At the LDA+SOC level, a Ta-on-Sc substitution (TaSc) in ScAu2Zn in Fm-3m, #225 (1 in 8) shows a substitution energy of 2.3 eV. According to DFT (r2SCAN), Ta substituting for V (site 2 of 3) in Ba2V3O9 in P21 (1 in 6) has a substitution energy of -0.6 eV. According to r2SCAN+SOC, Y substituting for W in W in Im-3m (1 in 32) has a substitution energy of 2.4 eV. At the DFT-LDA level, a Cl-on-S substitution (ClS) (2-fold site) in ordered In0.5Al0.5S in C2/m, #12 (1 in 16) (remark: doubtful: it includes the strain energy of another functional's geometry) shows a substitution energy of -0.4 eV. At the SevenNet-0 (machine-learned potential) level, an I-on-Se substitution (ISe) (next to 2 Cd and 2 Mg) in MgCd2SeTe2 in P1, #1 (1 in 6) shows a substitution energy of 0.2 eV. At the DFT (r2SCAN) level, P substituting for Te in MgTe in F-43m (1 in 16) shows a substitution energy of 2.4 eV. At the hybrid DFT (HSE06) level, a Bi-on-Pb substitution (BiPb) (site 2 of 3) in Pb3Sn2HgTe6 in Pm, #6 (1 in 6) (remark: doubtful: it includes the strain energy of another functional's geometry) shows a substitution energy of 0.5 eV. According to DFT (PBEsol), a Pb-on-In substitution (PbIn) (site 1 of 2) in Y9In3O2 in P-3m1, #164 (1 in 6) has a substitution energy of 0.1 eV. At the DFT (PBEsol) level, a La-on-Nb substitution (LaNb) in ferroelectric LiNbO3 (1 in 8) shows a substitution energy of 4.4 eV. At the hybrid DFT (HSE06) level, Sc substituting for Ge in FeGe2 in I4/mcm (1 in 16) (remark: doubtful: it includes the strain energy of another functional's geometry) shows a substitution energy of -1.3 eV. According to r2SCAN+D3(BJ)-ATM, a Sn-on-Ge substitution (SnGe) (site 2 of 3) in CaGeO3 wollastonite in P-1, #2 (1 in 6) has a substitution energy of 1.5 eV. According to hybrid DFT (HSE06), a Zr-on-W substitution (ZrW) (next to 4 Ag, 4 Al and 4 Cu) in W2Ag2CuAl3 in P4mm, #99 (1 in 8) (remark: doubtful: it includes the strain energy of another functional's geometry) has a substitution energy of -1.7 eV. According to HSE06+D3(BJ), a Sn-on-Pd substitution (SnPd) in HfPd2Te6 in P-3m1, #164 (1 in 8) has a substitution energy of 0.8 eV. At the SevenNet-l3i5 (machine-learned potential) level, a Bi-on-Si substitution (BiSi) in cubic BaSi2 (1 in 32) shows a substitution energy of 0.0 eV. At the PET-OMat-S (machine-learned potential) level, a Pb-on-Sn substitution (PbSn) (site 3 of 3) in Sn5BiSe6 in C2/m, #12 (1 in 20) shows a substitution energy of -0.2 eV. At the DFT (r2SCAN) level, Ge substituting for Si in Rh4NiSi2 in R-3m (1 in 8) (remark: doubtful: it includes the strain energy of another functional's geometry) shows a substitution energy of 0.8 eV.